DFT results

When the (001) surface plane of MoPd2 intermetallic [Cmcm, No. 63] (11.1 Å slab) is calculated with DFT-HSE06, the work function is 4.91 eV.

When the (010) surface of TaPt2Se3Te3 [Cm] (7.7 Å film) is calculated with DFT-HSE06 (remark: doubtful: it includes the strain energy of another functional's geometry), the surface energy is 0.44 J/m².

When substitutional N on the O site (site 2 of 2) in CuAsO4 [C2/c, No. 15] (3.12% N doping) is calculated with LC-ωPBE, the calculated widest gap in the density of states around EF is 7.755 eV, the calculated HOMO-LUMO energy gap ΔEHL is 7.755 eV, the total magnetization of the cell is 1 Bohr magnetons and the maximum local spin moment is 0.794 Bohr magnetons.

When AgGaSeSO8 [Cm, No. 8] is calculated with DFT-PBEsol, the highest Γ-point phonon frequency of the simulation cell is 1175 1/cm.

When a neutral Pd vacancy (5-fold site) in yttrium palladium rhodium germanide (Y2Pd3RhGe4) [P-4m2, No. 115] (40-atom supercell, elemental reference states) is calculated with DFT-PBEsol, the formation enthalpy is 1.54 eV.

We ran DFT-r2SCAN on the (110) surface plane of Co2Ni intermetallic [I4/mmm, No. 139] (8.6 Å slab) and found that its DOS near EF (about ±0.2 eV) is 0.830 states/eV per atom, its spin polarization near the Fermi level is -69.35 % and its maximum local spin moment is 2.029 Bohr magnetons.

We ran DFT-HSE06 on the (10-10) surface of RuCoNi2 [R-3m] (4.4 Å film) and found that its calculated energy band gap is 0.00 eV.

We ran DFT-HSE06 on the (110) surface plane of LaY4Al5 intermetallic [P4/mmm, No. 123] (10.2 Å slab) and found that its DOS near EF (about ±0.2 eV) is 0.352 states/eV per atom.

When a neutral N vacancy (next to 1 Hf and 5 Zr) in hafnium zirconium nitride (Hf2Zr3N5) [I4/mmm, No. 139] (50-site supercell) is calculated with DFT-r2SCAN, the mean radial displacement of the defect's first coordination shell (positive outward) is 0.028 Å and the maximum host-atom displacement is 0.077 Å.

When Cu2GeS2Se (010) [Imm2, No. 44] (5.6 Å slab) is calculated with DFT-HSE06, the calculated lowest direct bandgap is 1.233 eV.

When neutral antisite Zr on the Ni sublattice in zirconium nickel silicide (ZrNiSi) [Pnma, No. 62] (24-atom supercell, elemental reference states) is calculated with DFT-HSE06 (remark: doubtful: it includes the strain energy of another functional's geometry), the formation enthalpy is 2.73 eV.

When an atomically thin sheet of CaSb2F12 [C2, No. 5] (1L nanosheet) is calculated with r2SCAN+D3(BJ), the calculated energy band gap is 5.99 eV.

When a neutral Al vacancy (site 2 of 3) in Ni6GaAl5 [Cmmm] (36-atom cell, from the pure elements) is calculated with DFT-HSE06 (remark: doubtful: it includes the strain energy of another functional's geometry), the formation enthalpy is 2.73 eV.

We ran r2SCAN+rVV10 on Ni6AgCu intermetallic [P-1, No. 2] and found that its net magnetization is 0.49 Bohr magnetons per atom.

When RhPt2Ga2 intermetallic [P-3m1, No. 164] is calculated with DFT-HSE06, the DOS near EF (about ±0.4 eV) is 0.171 states/eV per atom.

We ran DFT-r2SCAN on a neutral La vacancy (14-fold site) in La3GeN [C2/m, No. 12] (30-site supercell) and found that its DOS near EF (about ±0.4 eV) is 0.667 states/eV per atom.

When neutral antisite Mo on the W sublattice (site 1 of 2) in niobium tungsten molybdenum telluride (NbW2MoTe8) [P3m1, No. 156] (36-site supercell) is calculated with DFT-HSE06, the DOS near EF (about ±0.4 eV) is 0.239 states/eV per atom.

When substitutional Au on the Pt site in calcium platinum palladium boride (Ca3Pt6PdB2) [C2/m, No. 12] (1/18 substitution) is calculated with r2SCAN+rVV10+SOC, the DOS near EF (about ±0.4 eV) is 0.247 states/eV per atom.

When the (100) surface of CaY2O2 [I4/mmm] (9.7 Å film) is calculated with DFT-HSE06, the calculated energy band gap is 0.00 eV.

We ran DFT-PBEsol on inverse Heusler Fe2CoAl (110) (4.0 Å slab) and found that its surface energy is 2.50 J/m².

We ran DFT-HSE06 on Sr2H2BrI [P4mm, No. 99] and found that its calculated widest gap in the density of states around EF is 4.530 eV and its calculated HOMO-LUMO energy gap ΔEHL is 4.530 eV.

When substitutional Ta on the Cd site in wurtzite CdTe [P63mc, No. 186] (1/18 substitution) is calculated with HSE03, the total magnetization of the cell is 3 Bohr magnetons and the maximum local spin moment is 1.342 Bohr magnetons.

We ran DFT-PBEsol on strontium gold zinc silicide (SrAuZnSi2) [I-4m2, No. 119] and found that its formation energy per atom is -0.49 eV/atom.

When the (110) surface of Y4RhNi [C2/c] (12.4 Å film) is calculated with DFT-PBEsol, the DOS near EF (about ±0.2 eV) is 1.097 states/eV per atom.

We ran DFT (LDA) on a neutral P vacancy in La2PTe [R3m] (28-atom cell) and found that its DOS near EF (about ±0.4 eV) is 0.610 states/eV per atom.

We ran optB86b-vdW on S substituting for O (site 4 of 9) in YZr4O9 [P1] (5.56% S) (remark: doubtful: the average over energy may be far from the value at the Fermi level itself, and can even change the other way) and found that its DOS near EF (about ±0.4 eV) is 0.238 states/eV per atom.

When niobium chromium aluminum carbide (Nb3CrAl2C2) [P3m1, No. 156] is calculated with PET-OMat-S (machine-learned potential), the atomic volume is 14.0 Å³/atom.

We ran r2SCAN+rVV10 on substitutional Mo on the Zr site in zirconium selenide (ZrSe3) [P21/m, No. 11] (1/12 substitution) and found that its substitution energy E_sub is 3.87 eV.

We ran PET-OMat-S (machine-learned potential) on barium zirconium phosphide (BaZrP2) [C2/m, No. 12] and found that its compression modulus is 72 GPa.

When AuAsO3 [C2/m] is calculated with DFT (LDA), the calculated energy band gap is 0.00 eV.

We ran DFT (LDA) on potassium silver fluoride (KAgF4) [I4/mcm, No. 140] (remark: doubtful) and found that its calculated widest gap in the density of states around EF is 3.481 eV.

When Ag3Al [R-3m] is calculated with SG4, the DOS near EF (about ±0.2 eV) is 0.301 states/eV per atom.